Task: estimate the r²SCAN+SOC result for In2BNSb2 (Cm).
Answer: density of states N(E) averaged over approximately E_F ± 0.2 eV 0.152 states/eV per atom

Q: What does LDA give for TaCoGe (P4/nmm, tetragonal) (uniaxial strain ∥ [001]: +0.75%)?
A: The density of states N(E) averaged over approximately E_F ± 0.2 eV is 0.449 states/eV per atom.

Task: estimate the PBEsol result for PdAuAgIn2 (P3m1, trigonal) (at the lattice parameters of NiAuAgIn2).
Answer: density of states N(E) averaged over approximately E_F ± 0.2 eV 0.370 states/eV per atom

Task: estimate the r²SCAN+SOC result for Al4N3As (Pmm2, orthorhombic) (at the lattice parameters of Ga4N3As).
Answer: density of states N(E) averaged over approximately E_F ± 0.2 eV 0.086 states/eV per atom

Q: What does PBEsol give for Rh3Zn (Pmmm, orthorhombic)?
A: The density of states N(E) averaged over approximately E_F ± 0.2 eV is 1.091 states/eV per atom, the average v_F is 2.908 10⁵ m/s, the ħω_p (directional average) is 5.200 eV and the ⟨ρλ⟩ (orientational average) is 7.309 10⁻¹⁶ Ω m².

Q: What does r²SCAN+rVV10 give for Ir3Zn (P-6m2) (on the lattice of Co3Zn)?
A: The density of states N(E) averaged over approximately E_F ± 0.2 eV is 0.642 states/eV per atom and the average v_F is 5.529 10⁵ m/s.

Task: estimate the rev-vdW-DF2 result for AuAgCu2 (I4/mmm, tetragonal).
Answer: density of states N(E) averaged over approximately E_F ± 0.2 eV 0.292 states/eV per atom and average v_F 11.10 10⁵ m/s

Q: What does LDA give for CuIn (P63/mmc)?
A: The density of states N(E) averaged over approximately E_F ± 0.2 eV is 0.429 states/eV per atom and the average v_F is 10.25 10⁵ m/s.

Q: What does MS-PBEl give for SrAgI5Br (P1, triclinic) (remark: doubtful: the average over energy may be far from the value at the Fermi level itself, and can even change the other way)?
A: The density of states N(E) averaged over approximately E_F ± 0.2 eV is 0.538 states/eV per atom.

Task: estimate the r²SCAN+SOC result for orthorhombic palladium monosilicide (under biaxial strain of -1% in the (001) plane).
Answer: density of states N(E) averaged over approximately E_F ± 0.2 eV 0.264 states/eV per atom, strain energy per atom 2.096 meV/atom and avg. in-plane stress (+ = tension) -2.296 GPa

Task: estimate the LDA result for CdPt2Si2 (C2/m, monoclinic).
Answer: density of states N(E) averaged over approximately E_F ± 0.2 eV 0.331 states/eV per atom

Task: estimate the SCAN result for LuCo2Ge2 (I4/mmm, tetragonal) (uniaxial strain ∥ [001]: -1.5%).
Answer: density of states N(E) averaged over approximately E_F ± 0.2 eV 0.482 states/eV per atom

Q: What does LDA give for TiTaMoAl (F-43m, cubic) (remark: doubtful: the average over energy may be far from the value at the Fermi level itself, and can even change the other way)?
A: The density of states N(E) averaged over approximately E_F ± 0.2 eV is 0.366 states/eV per atom.

Q: What does HSE06 give for Ga4NP2Sb (Pmm2, orthorhombic)?
A: The density of states N(E) averaged over approximately E_F ± 0.2 eV is 0.050 states/eV per atom, the G_VRH is 50.89 GPa, the aggregate Young's modulus Y (VRH) is 128.2 GPa, the ν (Hill average) is 0.260, the Vickers hardness (empirical model) is 7.684 GPa and the speed of sound (longitudinal, polycrystalline) is 5.569 km/s.

Task: estimate the r2SCAN result for PtCoSi (F-43m, cubic) (at the lattice parameters of PtPdSi).
Answer: density of states N(E) averaged over approximately E_F ± 0.2 eV 0.527 states/eV per atom, average v_F 5.449 10⁵ m/s, spin polarization near the Fermi level -48.76 %, largest on-site spin moment 0.667 μ_B, ħω_p (directional average) 5.611 eV and ⟨ρλ⟩ (orientational average) 10.35 10⁻¹⁶ Ω m²

Task: estimate the LDA (VWN) result for MgLaNi2As2 (P-3m1).
Answer: density of states N(E) averaged over approximately E_F ± 0.2 eV 0.520 states/eV per atom

Task: estimate the vdW-DF3-opt2 result for La2Ni2SiAs (P-6m2).
Answer: density of states N(E) averaged over approximately E_F ± 0.2 eV 0.620 states/eV per atom

Q: What does HSE12s give for ScZr4Tl (Cmmm, orthorhombic)?
A: The density of states N(E) averaged over approximately E_F ± 0.2 eV is 0.567 states/eV per atom.

Task: estimate the HSE06 result for TaAu (P4/nmm, tetragonal).
Answer: density of states N(E) averaged over approximately E_F ± 0.2 eV 0.765 states/eV per atom and average v_F 3.908 10⁵ m/s

Task: estimate the rVV10 result for La4Pd2Zn2BC (I4/mmm, tetragonal) (uniaxial strain ∥ [100]: +1.2%).
Answer: density of states N(E) averaged over approximately E_F ± 0.2 eV 0.669 states/eV per atom

Q: What does r²SCAN+SOC give for InGa2AlN2As2 (Pm, monoclinic)?
A: The density of states N(E) averaged over approximately E_F ± 0.2 eV is 0.119 states/eV per atom.

Q: What does PBEsol give for SrLa2Ag (P4mm, tetragonal)?
A: The density of states N(E) averaged over approximately E_F ± 0.2 eV is 1.167 states/eV per atom, the G_VRH is 15.45 GPa, the aggregate Young's modulus Y (VRH) is 39.06 GPa, the C11 is 51.28 GPa, the C12 is 12.05 GPa and the C13 is 21.68 GPa.

Task: estimate the SCAN result for AuPbBi (F-43m) (on the lattice of AuSnBi).
Answer: density of states N(E) averaged over approximately E_F ± 0.2 eV 0.338 states/eV per atom and average v_F 8.382 10⁵ m/s

Q: What does LDA give for Sr2TiRuO6 (I4/m, tetragonal)?
A: The density of states N(E) averaged over approximately E_F ± 0.2 eV is 0.486 states/eV per atom, the spin polarization near the Fermi level is -9.67 % and the largest on-site spin moment is 0.798 μ_B.

Task: estimate the rev-vdW-DF2 result for Nb4SiCN2 (Pmm2, orthorhombic) (remark: doubtful: the average over energy may be far from the value at the Fermi level itself, and can even change the other way).
Answer: density of states N(E) averaged over approximately E_F ± 0.2 eV 0.446 states/eV per atom

Q: What does HSE06+D3(BJ) give for aluminum monotelluride (AlTe) (Fm-3m, cubic)?
A: The density of states N(E) averaged over approximately E_F ± 0.2 eV is 0.386 states/eV per atom and the average v_F is 11.14 10⁵ m/s.

Task: estimate the OFR2 result for Ta2Co3Al (Cmmm, orthorhombic).
Answer: density of states N(E) averaged over approximately E_F ± 0.2 eV 0.925 states/eV per atom

Q: What does HSE03 give for MnCo7 (Fm-3m, cubic)?
A: The density of states N(E) averaged over approximately E_F ± 0.2 eV is 0.383 states/eV per atom, the spin polarization near the Fermi level is -33.70 % and the largest on-site spin moment is 3.771 μ_B.

Task: estimate the HSE06 result for CdSnZn2Te4 (C2/m, monoclinic) (under biaxial strain of +3% in the (010) plane).
Answer: density of states N(E) averaged over approximately E_F ± 0.2 eV 0.124 states/eV per atom, strain energy per atom 12.55 meV/atom and avg. in-plane stress (+ = tension) 2.384 GPa

Q: What does PBEsol+SOC give for FeCu2Ga4 (I4/mmm)?
A: The density of states N(E) averaged over approximately E_F ± 0.2 eV is 0.463 states/eV per atom.

Q: What does PBEsol give for Ti3MoN4 (P-6m2)?
A: The density of states N(E) averaged over approximately E_F ± 0.2 eV is 0.660 states/eV per atom, the G_VRH is 190.2 GPa, the aggregate Young's modulus Y (VRH) is 472.5 GPa, the C11 is 530.2 GPa, the C12 is 213.6 GPa and the C13 is 113.8 GPa.

Q: What does r2SCAN give for HfNiAl5 (P4/mmm, tetragonal)?
A: The density of states N(E) averaged over approximately E_F ± 0.2 eV is 0.316 states/eV per atom.